Computed values

pristine Nb(110), ordered monolayer of the carboxylic acid C13H26O2 (R-COOH → RCOO* + ½ H2, R = dodecyl), 4.34 molecules per nm², 1 per cell by optB88-vdW on rev-vdW-DF2 geometries (remark: not checked against measurements; a carboxylate has bent over, and binds through its carbon too) => reaction energy per molecule (from the uncoated surface and the gas, negative if favourable) -4.50 eV
InP (F-43m) at a substitutional Pb doping level of 3.1×10²⁰ cm⁻³ (In-site dopant fraction x = 1.56%), periodic array of neutral dopants, at the undoped r2SCAN+rVV10 lattice, no spin-orbit coupling by TASK on r²SCAN geometries (remark: not checked against measurements) => calculated mean energy of the majority-spin impurity band in the gap (above the valence band edge) 1.17 eV, calculated bottom of the majority-spin impurity band in the gap (above the valence band edge) 0.93 eV, calculated top of the majority-spin impurity band in the gap (above the valence band edge) 1.22 eV, filling of the majority-spin impurity band in the gap 98 %, share on Pb of the majority-spin impurity band in the gap 28 %, share on Pb's neighbors of the majority-spin impurity band in the gap 51 %
indium-doped diamond (Fd-3m, 1.56% of C sites substituted, 2.8×10²¹ cm⁻³), periodic array of neutral dopants, at the undoped r2SCAN lattice, no spin-orbit coupling by TASK on r²SCAN geometries (remark: not checked against measurements; its carriers are neither clearly free nor bound) => shift on doping of the lowest level into which the conduction band edge splits (minority spin) 0.034 eV, spectral weight of the lowest level into which the conduction band edge splits (minority spin) 51 %, shift on doping of the second-lowest level into which the conduction band edge splits (minority spin) 0.124 eV, spectral weight of the second-lowest level into which the conduction band edge splits (minority spin) 37 %
clean hexagonal La2O3(0001), ordered monolayer of the phosphonic acid C18H39O3P (R-PO(OH)2 → RPO3H* + H*, R = octadecyl, H* on a surface anion), 4.99 molecules per nm², 2 per cell by r²SCAN+rVV10 on rev-vdW-DF2 geometries (remark: this kind of calculation missed its lab check; such changes were mostly too negative; protons moved, so the layer isn't quite the equation's product; includes a rearrangement of the surface) => change in work function on coating (the step in the vacuum level, with no band bending) 0.31 eV
monoclinic ZrO2(001) hydroxylated to 7.5 bridging OH/nm², reaction O-H* + Ti(NMe2)4 → O-Ti(NMe2)3* + HNMe2 (first ligand exchange), 1.07 nm² cell by r²SCAN+rVV10 (remark: this method missed its lab check on barriers; no saddle was found; the barrier from the intact adsorbed state is unknown; the path ends above the lowest product, and the step's own rise may be far lower) => overall barrier (largest rise from any state to a later one, desorption included) 0.46 eV
SiO2 on polar GaN surfaces, Si atom (bonded to 4 O at 1.61 to 1.63 Å; 2.9 Å from the defect's centre; 5.3 Å into the amorphous SiO2 from the interface at the N face (000-1) of GaN) at an O vacancy (charge +2; 2.7 Å into the amorphous SiO2 from the interface at the N face (000-1) of GaN) in a stack by r²SCAN ΔSCF on HSE06 geometries (remark: atoms' shifts narrowly missed their lab check; one small model of the interface; the frozen core made Si's shifts 12% too large in test molecules) => core-level Si 2p binding-energy shift (relative to the same atom without the defect) 0.72 eV
one rhenium atom on free-standing monolayer 1H-WSe2 with oxygen in place of one selenium of the upper face, where it lands from above by r²SCAN+rVV10 => Bader charge of Re 0.46 e, Hirshfeld moment of Re 0.66 μB, net spin moment 1 μB, shortest Re-O distance 2.15 Å, shortest Re-W distance 2.33 Å, shortest Re-Se distance 2.36 Å
acetic acid adsorbed on Si(111), with one F on each top Si atom, coverage 0.87 per nm², intact by RPBE-D3//r²SCAN+rVV10 (remark: not checked against measurements; an idealized termination) => adsorption energy (negative if bound) -0.32 eV
the reaction (CH3)2NNH2* → CH3N(CH2)NH2* + H* on Ru(0001) precovered with 2.9 CH2CHCH2 per nm², 1.02 nm² cell by r²SCAN+rVV10//rev-vdW-DF2 (remark: the same calculation in rev-vdW-DF2 missed its lab check on clean surfaces' barriers; any barrier to entering the layer is left out) => energy of the transition state relative to the gas-phase reactant -0.84 eV
cathodic half-reaction [WO2Cl(OH)2(H2O)]⁻ + H⁺ + e⁻ → [WOCl(OH)3(H2O)]⁻ in aqueous medium by PBE0-D3(BJ)/SMD//B3LYP-D4 with no outer waters (remark: the same calculation in ωB97M-V/SMD missed its lab check; the method's mean absolute error on like measurements is 0.38 V) => standard reduction potential vs SHE -0.48 V
the product complex of the gas-phase reaction Hf(CH3O)(MeCp)2(CH3) + SiH(NH2)3 → HfH(CH3O)(MeCp)(CH3) + Si(NH2)3(cyclo[C(CH3)CHCHCHCH]), singlet; second reactant: a molecular model of a hydride on nitride; surface modeled: silicon nitride by PBE0-D3(BJ)//ωB97X-D3(BJ) (remark: not checked against measurements) => enthalpy at 298 K relative to the separated reactants 71.7 kJ/mol
monoclinic gallium sesquioxide, Au(Ga) defect, charge +1, spin 1/2, on the Ga site with 6 O at a mean 2.00 Å, about C1 symmetry, nucleus: Ga with 6 O at 1.91 to 2.19 Å, 3.17 Å from the atom with the most spin by PBEsol on HSE06 geometries (remark: the isotropic part lacks core polarization) => isotropic ⁶⁹Ga hyperfine coupling a -20.7 MHz, axial ⁶⁹Ga hyperfine coupling b (A∥ = a + 2b) 0.34 MHz
clean anatase-TiO2(101) slab, Hf atom (bonded to 4 I, and to 2 O of the surface) of intact adsorbed HfI4, coverage 0.86 per nm² by r²SCAN ΔSCF on r²SCAN+rVV10 geometries (remark: its lab check passed, but had no case like this; its calibration, in a metal, may not carry over; less sure for a transition metal in a compound) => core-level Hf 4f7/2 binding energy (from the vacuum level of the adsorbate-free surface, calibrated to one measured line) 22.03 eV
TiBr on the Si/Ti-terminated C54 TiSi2(131) surface (a < b < c setting) by rev-vdW-DF2 => shortest bond from adsorbate Ti to surface Si 2.31 Å, shortest bond from adsorbate Ti to surface Ti 2.89 Å, shortest bond from adsorbate Br to surface Ti 2.62 Å, Ti-Br bond length within the adsorbate 2.58 Å
hydroxylated bixbyite-type In2O3(111) (3.4 bridging OH nm⁻²), band of the bend of OH bonded to two In (one mode per cell) at the reacting site before the step O-H* + MoO2Cl2 → O-MoO2Cl* + HCl, 1.8 nm² cell by DFT (PBEsol) (remark: not checked against measurements) => infrared intensity (per cell, field normal to the surface) 0.2 km/mol
BAs (F-43m) with Be on 1.56% of the B sites (5.7×10²⁰ cm⁻³), periodic array of neutral dopants, at the undoped r2SCAN lattice, no spin-orbit coupling by LAK on r²SCAN geometries (remark: not checked against measurements) => Fermi level below the valence band edge (undoped host with as many holes in jellium) 0.249 eV
Mg at the grain boundary of a Σ5 (001) twist bicrystal of fcc Rh, substituting for Rh, 2.77 solute atoms per nm² by r²SCAN + Landauer transport (remark: this method missed its lab check on pure metals' clean boundaries; may not be converged) => specific resistance added to the clean boundary's 0.133 fΩ m², specific resistance 0.531 fΩ m², mean electron reflection probability 55.8 %, Landauer conductance per area 1.052 ×10¹⁵ S/m²
(0001) face of wurtzite-structure ZnO after hydroxylation, carrying 5.6 OH bridges per nm², surface Zn atom (bonded to 4 O, and to F of the adsorbate; 1.0 Å below the adsorbate-free surface's top heavy atom) beside reacted NF3 (split into NO (with O from the slab, on O) and 3 × F (on Zn)), coverage 0.92 per nm² by r²SCAN on r²SCAN+rVV10 geometries (remark: the slab has an unscreened polarization field; other products may be lower) => Bader charge of Zn (ground state) 1.39 e, Bader charge of Zn (with the core hole, counting its charge) 1.98 e
Ga segregant at the coincidence interface between Mo(110) and β-Si3N4(0001), one solute atom per 1.05 nm², matched at 15:2 surface cells, rotated by 19.5°, Si3N4 strained by 3.6% and 1.5% by DFT (r2SCAN) (remark: this method missed its lab check; an idealized interface, with no sites tried inside the Si3N4; the fracture surfaces are metastable; may not be fully relaxed) => Rice-Wang change in the work of separation per solute atom (negative if embrittling) (solute on the Mo fracture surface) -0.70 eV, change in the work of separation per area (solute on the Mo fracture surface) -0.11 J/m²
parallel bilayer of GaSe-type AlTe midway between AbbA BccB and AbbA CaaC stacking, sites lettered from the bottom, anions in capitals by rev-vdW-DF2 (remark: not checked against measurements; sensitive to the choice of valence shells) => energy relative to AbbA BccB stacking 18.56 meV per unit cell, interlayer spacing between the facing atomic planes 3.614 Å
Fe at the Σ5 (210)[001] symmetric tilt grain boundary in fcc Cu, substituting on the most compressed Cu site, one solute atom per 0.86 nm² by DFT (r2SCAN) (remark: this method missed its lab check) => segregation energy from a substitutional site in bulk Cu (negative if bound) 0.00 eV
alpha-quartz silicon(IV) oxide in P3221, P(Si)–Ga(Si), charge +1, spin 1/2, about C1 symmetry by DD-PBE0 on HSE06 geometries (remark: HSE06, which gave the structure, may spread the hole too far) => net spin on all the Ga atoms -0.01 electrons, net spin on all the O atoms 1.02 electrons, net spin on all the P atoms 0.00 electrons, net spin on all the Si atoms -0.01 electrons
reaction CoCp2(g) + 2 SiH3N(CH3)2(g) → CoSi2(s) + 2 CH3NCH2(g) + 5 C2H2(g) + 4 H2(g) by optB88-vdW//rev-vdW-DF2 (remark: this method missed its lab check, putting depositions too far uphill) => electronic reaction energy 11.28 eV, reaction free energy with each gas at 1 bar (200 °C) 4.94 eV, reaction free energy with each gas at 1 bar (300 °C) 3.80 eV, reaction free energy with each gas at 1 bar (400 °C) 2.65 eV
clean tetragonal W2N(001) with the β-Mo2N structure, ordered monolayer of the thiol C4H10S (R-SH → RS* + ½ H2, R = butyl), 3.64 molecules per nm², 2 per cell by r²SCAN+rVV10 on rev-vdW-DF2 geometries (remark: this kind of calculation missed its lab check; such changes were mostly too negative) => change in work function on coating -0.80 eV
interstitial O near the interface of amorphous Al2O3 on amorphous In3GaZn2O8, 2.4 Å into the amorphous In3GaZn2O8 from interface 1, bonded to 2 Ga + 1 O at charge +2, bonded to 2 Ga + 1 Zn at charge -2 by hybrid DFT (HSE06) (remark: one site in one model; the defect moves or rebonds away from this site; its depth differs with its charge; this method missed its lab check) => effective correlation energy U (charge 0) 1.14 eV
HfO2 (hafnium(IV) oxide) in Pca21, v(O)–Si(Hf), charge +1, spin 1/2, on the O site with 4 Hf at a mean 2.18 Å, about C1 symmetry, nucleus: Hf with 7 O at 2.06 to 2.24 Å, 3.77 Å from the atom with the most spin by PBEsol on HSE06 geometries (remark: the electron may be partly the host's own) => net spin on the atom (in its Voronoi cell) 0.005 electrons
MgZnO2 in space group Pmc2₁ doped to 2.6×10²¹ cm⁻³ with Ce on the Zn sublattice (12.5% of sites), ordered alloy, periodic array of neutral dopants, at the undoped r2SCAN lattice by DFT (r2SCAN) (remark: the same calculation in HSE06 missed its lab check; dopant states pin the Fermi level, so the carrier count is an estimate) => change from spin-orbit coupling in the optical effective mass (undoped host with as many electrons in rigid bands) 0.0 %
Y-doped antipolar orthorhombic Pbca Hf0.5Zr0.5O2 with 12.5% Y on the cation sites and 3.12% charge-compensating O vacancies on the O sites, clamped to the polar phase's (001) plane at -2% biaxial strain, in its own lowest orientation, one quasi-random Hf14Zr14Y4O62 cell by DFT (PBEsol) (remark: not checked against measurements) => energy relative to the polar Pca21 film -30.2 meV per formula unit
gas-phase dissociative electron attachment e⁻ + P(SMe)3 → P(SMe)2⁻ + SMe by ωB97M-V//ωB97X-D3(BJ) (remark: not checked against measurements) => thermochemical threshold energy at 0 K 0.92 eV
F⁻-induced Ge–Si bond scission in the SiGe model cluster GeH2(SiH3)-SiH3 in water, 2 further explicit waters, etchant at 1 mol/L, direct path with no adduct by LC-ωPBE-D3(BJ)/SMD//B3LYP-D4 (remark: this method missed its lab check; the change with temperature is unreliable; ωB97M-V's barriers for Ge and SiGe are far above those from measured etch rates) => log10 of the Eyring rate per bond in s⁻¹ (80 °C, 1 mol/L of etchant) -13.8
O-doped AlAs (F-43m, 6.25% of As sites substituted, 1.4×10²¹ cm⁻³), periodic array of neutral dopants, at the undoped r2SCAN lattice, site symmetry 3m, no spin-orbit coupling by HSE06 on r²SCAN geometries (remark: not checked against measurements) => calculated band gap of the undoped host 2.085 eV
bixbyite yttrium sesquioxide, H(i)–H(i), charge -1, spin 1/2, about C3 symmetry, nucleus: Y with 6 O at 2.29 Å and 1 H at 2.49 Å, 2.49 Å from the atom with the most spin by r²SCAN on HSE06 geometries (remark: this charge is never the stable one; the isotropic part lacks core polarization) => isotropic ⁸⁹Y hyperfine coupling a 7.10 MHz, axial ⁸⁹Y hyperfine coupling b (A∥ = a + 2b) -0.45 MHz